Calculated properties

compound, space group, system, theory, calculated electronic band gap [eV], experiment
K2AuAs, Cmcm, -2% biaxial strain in the (001) plane, DFT-PBEsol, 0.9, -
Ga2SSe2, P3m1, at 3 GPa, DFT-HSE06, 0.0, -
PtNi3Al4, Pm, "+3% uniaxial strain along [010], other dimensions held", DFT-PBEsol, 0.0, -
ZrSSe, "P3m1, no. 156", -, DFT-PBEsol, 0.4, "ZrSSe (P-3m1): band gap 1.46 eV (single crystal, n-type, approximate)"
GaS, -, "sheet, +1.6% uniaxial strain in its plane, at right angles to a shortest lattice vector", HSE06@PBE, 3.1, -
A15 Nb3Sn, "Pm-3n, no. 223", at a pressure of 9 GPa, DFT-PBEsol, 0.0, "Nb3Sn (A15, Pm-3n) at ambient pressure: band gap 0 eV (a metal, no gap)"
tetragonal WO3, P4/ncc, -, HSE06@PBE, 2.4, WO3 (P21/c): band gap 2.75 eV (crystalline)
Ni8SiGe3, "P-6m2, no. 187", -, optB88-vdW, 0.0, -